Q: What does hybrid DFT (HSE06) give for a pair made of titanium replacing hafnium and scandium replacing hafnium in m-HfO2 (charge 0, spin 1/2, about C1 symmetry, nucleus: O with 2 Hf at 2.04 to 2.05 Å and 1 Sc at 2.12 Å, 2.7 Å from the atom with the most spin) (remark: a lower, rearranged state exists)?
A: The ¹⁷O A-tensor eigenvalue of smallest magnitude is 1.12 MHz, the ¹⁷O A-tensor eigenvalue of intermediate magnitude is 1.48 MHz, the principal component of A(¹⁷O) with the largest absolute value is -25.4 MHz and the core spin-polarisation contribution to A_iso(¹⁷O) is 7.44 MHz.

Task: estimate the r2SCAN on r2SCAN+rVV10 geometries result for a surface O atom (bonded to H and Zr, and to Ti of the adsorbate; 0.9 Å above the adsorbate-free surface's top heavy atom) beside intact adsorbed TiCl4 on (-111)-oriented monoclinic ZrO2 after surface hydroxylation (4.5 × 10¹⁴ OH/cm² in bridging sites) (surface concentration Γ = 0.75 nm⁻²) (remark: a bond of the surface opens).
Answer: initial-state Bader charge of O (no core hole) -1.26 e and Bader charge of O with the core hole (hole charge included) -0.81 e

Q: What does DFT (r2SCAN) give for a Ga atom (bonded to 4 O; 3.80 Å from the defect) at an O vacancy with one H 4.4 Å away (charge -1; as H on metal; the missing O was bonded to 3 In; the metals nearest to the vacant site are In at 1.5 Å, In at 2.2 Å, Ga at 2.5 Å, In at 2.7 Å and In at 3.5 Å) in amorphous In-Ga-Zn-O (In:Ga:Zn = 3:1:2) (remark: not checked against measurements; a learned potential made the glass; it may ionize in a larger cell; metals trap two of the electrons, and in HSE06 such forms are almost never as stable as charge +1; includes a lasting rearrangement of the glass; without the cell's charged background, about 0.2 eV higher per unit of positive charge; with the core hole its sign may differ)?
A: The Ga 1s binding energy shift without final-state effects, relative to the Ga average in the defect-free film is -0.31 eV and the initial-state Ga 1s core-level binding energy shift relative to the same atom in the defect-free structure is -0.06 eV.

Task: estimate the r2SCAN+rVV10//rev-vdW-DF2 result for solid C16H36N2O2Sb2 (SMILES CC(C)(C)[O][Sb]12=[Sb]([O]C(C)(C)C)([N]1C(C)(C)C)[N]2C(C)(C)C) (molecular crystal, space group P21/c, Z = 2 in the primitive cell) (remark: the same calculation in rev-vdW-DF2 missed its lab check on differences between like compounds).
Answer: magnitude of the static lattice energy (vibrations neglected) 129.9 kJ mol⁻¹ and enthalpy of sublimation at 298 K 127.0 kJ mol⁻¹

Task: estimate the LAK on r2SCAN geometries result for rhombohedral (R3m) InGaZnO4 in which 4% of the Zn is replaced by Ge ([Ge] = 4.9×10²⁰ cm⁻³) (crystal with separate Ga and Zn layers, neutral dopants in a periodic supercell, undoped r2SCAN lattice parameters, without SOC) (remark: the same calculation in HSE06 missed its lab check).
Answer: calculated ΔE_g (undoped host, same electron density, jellium background) 0.012 eV, optical band gap widening (undoped host, same electron concentration, jellium background) 1.133 eV, optical effective mass m*_opt of the dopant-free host with as many extra electrons and a uniform neutralizing background 0.415 m0 and unscreened plasma frequency of the undoped host with the same number of electrons in a jellium background 1.81 eV

Q: What does ωB97M-V/SMD//B3LYP-D4 give for the second transition structure in the aqueous cleavage of the silicon-silicon bond of SiH(SiH3)(OH)-SiH3 (a cluster model of silicon) by NH2O⁻ (3 further explicit waters, etchant at 1 mol/L, associative path; at this point: Si-Si breaks)?
A: The bond order (Wiberg) of the Si–Si linkage to the departing fragment is 0.17, the IAO charge on the central Si atom is 1.16 e and the IAO atomic charge on the departing Si atom is -0.27 e.

Q: What does DFT (r2SCAN) give for a Zn atom (neighbours O at 1.84, 1.85 and 1.96 Å; nearest metal In at 3.03 Å; 2.2 Å from the defect) at an O vacancy (charge +2; the missing O was bonded to 1 Ga and 3 Zn; nearest metals Zn at 2.2 Å, Ga at 2.2 Å, Zn at 2.2 Å, Zn at 2.6 Å and Ga at 3.2 Å) in amorphous In-Ga-Zn-O (In:Ga:Zn = 2:1:3) (remark: not checked against measurements; a learned potential made the glass; includes a lasting rearrangement of the glass; without the cell's charged background, about 0.2 eV higher per unit of positive charge; with the core hole its sign may differ)?
A: The Zn 1s binding energy shift without final-state effects, relative to the Zn average in the defect-free film is 0.72 eV and the initial-state Zn 1s core-level binding energy shift relative to the same atom in the defect-free structure is 1.01 eV.

Q: What does rev-vdW-DF2//r2SCAN+rVV10 give for the reaction O-SiH2(NHtBu)* + OH → O-SiH(NHtBu)(OH)* + H (ligand's substitution by a radical; following O-H* + SiH2(NHtBu)2 → O-SiH2(NHtBu)* + tBuNH2; the grafted Si is bonded to one O of the surface) on silanol-terminated SiO2(101) in the α-cristobalite structure, α_OH = 4.9 OH/nm² (single silanols only) (surface cell area 1.63 nm²) (remark: not checked against measurements)?
A: The E_rxn at the most stable site found (separated products vs. separated reactants) is -1.89 eV.

Task: estimate the transition-state theory with Eckart tunneling on ωB97M-V//ωB97X-D3(BJ) result for the gas-phase protolysis Ti(N(CH3)2)3Cp + HI → Ti(N(CH3)2)2CpI + HN(CH3)2 (remark: this method missed its lab check on rates; in ωB97M-V at 300 °C it's limited by collisions, so only an upper bound; overstated, as the saddle lies below the reactants).
Answer: log₁₀ reaction probability per collision (100 °C, high-pressure limit) 0.0, log₁₀ reaction probability per collision (200 °C, high-pressure limit) 0.0, log₁₀ reaction probability per collision (300 °C, high-pressure limit) 0.0 and log₁₀ reaction probability per collision (400 °C, high-pressure limit) 0.0

Q: What does HSE06-D3(BJ)//r2SCAN+rVV10 give for the reaction Ga* + 3 F* + 2 HBr(g) → GaFBr2(g) + 2 HF(g) at the added Ga atom (originally bonded to 6 F) on (01-12) GaF3 with one additional GaF3 unit (surface unit cell of 2.01 nm²) (remark: r2SCAN+rVV10 missed its lab check on which materials etch)?
A: The overall reaction energy per atom removed is 1.25 eV.

Task: estimate the r2SCAN+rVV10 with HSE06 band edges result for Re on Cd's site in wurtzite CdS (space group P63mc).
Answer: highest thermodynamically stable charge state 3 e and minimum stable charge state 0.00 e

Q: What does r2SCAN ΔSCF on r2SCAN+rVV10 geometries give for a surface Al atom (bonded to 3 O, and to Se of the adsorbate; 0.3 Å above the adsorbate-free surface's top heavy atom) beside intact adsorbed H2Se on clean α-Al2O3(0001) surface (surface concentration Γ = 0.73 nm⁻²) (remark: its lab check passed, but had no case like this; at best metastable, as a reacted form is lower)?
A: The Al 2p3/2 CLS relative to the substrate component is -0.16 eV, the Al 2p3/2 core-level shift excluding final-state screening, relative to the same line of the substrate is -0.36 eV and the Al 2p3/2 final-state shift vs. the substrate line is 0.20 eV.

Q: What does DLPNO-CCSD(T)/CBS//B3LYP-D4 plus ωB97M-V/SMD solvation give for the Si–O bond-breaking reaction between H2O and the organosilicate low-k model compound Si(CH3)(OH)2-OSiH3 in the aqueous phase (microsolvated with 1 extra H2O, in neat H2O, adduct-free direct route) (remark: this method missed its lab check)?
A: The reactant-complex free energy at 25 °C, referenced to the free reactants is 15.3 kJ mol⁻¹, the Gibbs free energy of the transition state (Si–O formation, Si–O cleavage and 2 H transfers) relative to the separated reactants at 25 °C is 137.3 kJ mol⁻¹ and the Gibbs free energy change from the separated reactants to the product complex at 25 °C is 33.8 kJ mol⁻¹.

Q: What does B3LYP-D4/C-PCM give for the transition state in the aqueous cleavage of the Zn-O bond of Zn(OH)(H2O)2-OZn(OH)(H2O)2 (a cluster model of an oxide of In, Ga, Zn or Sn, such as IGZO or ITO) by water (helped by NH3) (3 further explicit waters, etchant at 1 mol/L, hydrolysis; at this point: Zn-O breaks)?
A: The interatomic distance r(Zn-O) for the bond to the departing group is 2.583 angstrom and the unsigned wavenumber of the imaginary mode is 120 cm-1.

Q: What does hybrid DFT (HSE06) give for Rh on Ti's site in rutile TiO2 (space group P42/mnm) (charge +1, spin 1, about Cs symmetry, nucleus: Ti with 6 O at 1.82 to 2.16 Å, 3.66 Å from the atom with the most spin, mean of 2 alike) (remark: hardly checked against measurements for such a metal)?
A: The principal value of A(⁴⁷Ti) with the smallest magnitude is -0.17 MHz, the principal titanium-47 hyperfine parameter of intermediate magnitude is 0.72 MHz, the ⁴⁷Ti hyperfine matrix eigenvalue with the largest absolute value is 0.79 MHz and the core contribution to A_iso(⁴⁷Ti) is -0.17 MHz.

Task: estimate the r2SCAN+rVV10//rev-vdW-DF2 result for the surface step AlH(CH3)2F* + RuF4* → Ru(CH3)F4* + AlH(CH3)F* on the Al/Ru-terminated (110) face of RuAl (remark: the same calculation in rev-vdW-DF2 missed its lab check; the energy of spin polarization is rev-vdW-DF2's; only an estimate, as no saddle converged; the slab's lower magnetic state isn't used).
Answer: activation energy relative to the separately adsorbed reactants 1.13 eV

Task: estimate the r2SCAN+rVV10//rev-vdW-DF2 result for (CH3)2NNH2* → N(CH3)2* + NH2* on ruthenium(0001) with a preadsorbed chd layer of 1.9 molecules per nm² (1.59 nm² cell, chd: 1,3-cyclohexadiene) (remark: the same calculation in rev-vdW-DF2 missed its lab check on clean surfaces' barriers).
Answer: E_a from the adsorbed reactant 0.41 eV

Q: What does PBEsol on HSE06 geometries give for a pair made of vanadium replacing silicon and sulfur replacing carbon in 4H-CSi (space group P63mc, no. 186) (4H polytype, charge 0, spin 3/2, on the quasi-cubic site of C and the quasi-cubic site of Si, about Cs symmetry, nucleus: Si with 4 C at 1.82 to 1.91 Å, 3.14 Å from the atom with the most spin, mean of 2 alike) (remark: the isotropic part lacks core polarization)?
A: The isotropic hyperfine interaction with the ²⁹Si nucleus is -27.2 MHz and the anisotropic ²⁹Si hyperfine constant b (A∥ = a + 2b) is -0.55 MHz.

Q: What does DFT (r2SCAN) give for a free-standing [110] nanowire (d = 2.29 nm) of Ag (space group Fm-3m, no. 225) (periodic cell containing 69 atoms)?
A: The mean bond-length relaxation (d_relaxed − d_ideal)/d_ideal from the ideal cut is -0.4 % and the maximum internuclear distance across the wire is 22.9 angstrom.

Q: What does DD-PBE0 on HSE06 geometries give for a pair made of yttrium replacing hafnium and carbon replacing oxygen in ordered Hf0.5Zr0.5O2 (space group Pc, no. 7) (polar orthorhombic phase, Hf and Zr in alternate (001) planes, charge 0, spin 1/2, on the O site with 2 Hf and 2 Zr at a mean 2.19 Å, about C1 symmetry, nucleus: Y with 7 O at 2.16 to 3.02 Å and 1 C at 2.61 Å, part of the defect, 2.61 Å from the atom with the most spin) (remark: this charge is never the stable one; the isotropic part lacks core polarization)?
A: The ⁸⁹Y isotropic hyperfine coupling constant is -10.4 MHz and the axial component b of the ⁸⁹Y hyperfine tensor (where A∥ = a + 2b) is -2.83 MHz.

Q: What does optB88-vdW//rev-vdW-DF2 give for the reaction cyclo[CCHCHCHCHCHCHCH]* → CHCHCHCHCHCCHCH* on Al/Cu-terminated η2-CuAl(001) (axes b < c < a) (remark: not checked against measurements)?
A: The energy change of the surface reaction, each species adsorbed on its own is 0.03 eV.

Q: What does r2SCAN on HSE06 geometries give for Li on Mg's site next to N on O's site in MgO (space group Fm-3m) (charge +1, spin 1/2, about C1 symmetry, nucleus: Mg with 5 O at 2.04 to 2.12 Å and 1 N at 2.32 Å, 2.32 Å from the atom with the most spin, mean of 2 alike) (remark: this charge is never the stable one)?
A: The ²⁵Mg nuclear quadrupole coupling constant is 6.14 MHz and the local spin population from Voronoi analysis is 0.024 electrons.

Task: estimate the LAK on r2SCAN geometries result for an O atom (bonded to 2 Ga and 2 Zn; to 2 Ga and 1 Zn without the defect; 3.88 Å from the defect) at interstitial H (charge -1; as H on metal; nearest metals Zn at 1.7 Å, Zn at 1.7 Å, Zn at 3.2 Å, Ga at 3.3 Å and Ga at 3.3 Å) in amorphous oxide of Ga and Zn in the atomic ratio 1:1 (remark: such values missed their lab check; a learned potential made the glass; usually not the lowest form at this charge).
Answer: ¹⁷O NMR quadrupolar coupling parameter C_Q 4.31 MHz

Task: estimate the DFT (r2SCAN) result for bismuth replacing yttrium in bixbyite O3Y2 (charge q = +2, host site Y (CN 6, d(Y–O) = 2.28 Å)) (remark: such values missed their lab check).
Answer: ΔE_B(O 1s) relative to the perfect crystal (initial state, mean of 6 atoms 2.1 Å from the defect centre) 1.55 eV